First-principles data

compound & symmetry & system & method & result \\
\hline
Au3InO6 & C2/m & temperature: 900, bands: hse06, carriers: electrons, doping: 19 & strained cells' levels (r²SCAN, without spin-orbit coupling) & electrons' deformation potential 5.2 eV \\
rhombohedral Mg$_2$BN$_2$Cl & R$\bar{3}$m & - & r²SCAN & net moment 0.00 μB per atom \\